Formula, Space group, System, Functional, Remark, net magnetic moment μ [Bohr magnetons per atom]
tetragonal LiScFe2O4, "P4/mmm, tetragonal", -, r2SCAN, -, 0.8
tetragonal Cu4GaVO8, "I-4m2, tetragonal", -, HSEsol, -, 0.3
Ti2NbWCo8, Pmm2, +2% biaxial strain in the (010) plane, PBEsol, -, 0.3
monoclinic AgV2F7, "C2/c, monoclinic", -, r2SCAN, -, 0.4
monoclinic chromium(II) fluoride (CrF2), "P21/c, monoclinic", biaxially strained by +1.2% in the (100) plane, PBE+D3(BJ), -, 1.3
monoclinic CrFeSb8, "C2/c, monoclinic", -, PBE, -, 0.4
orthorhombic Mn5NiP4, "Cmc21, orthorhombic", -, PBE, -, 0.8
cubic K2NaFeF6, "Fm-3m, cubic", fixed Rb2NaFeF6 cell, PBE, -, 0.5
orthorhombic NaCuFeO2, "Pnma, orthorhombic", -, PBE+U, -, 0.8
Re2Se3Te, P3m1, on the lattice of W2Se3Te, PBE+D3(BJ), -, 0.0
"spinel cobalt(II,III) oxide", -, -, revPBE, not the ground state, 0.4
rhombohedral CrVO3, "R3c, rhombohedral", biaxially strained by +1% in the (0001) plane, PBEsol, -, 0.2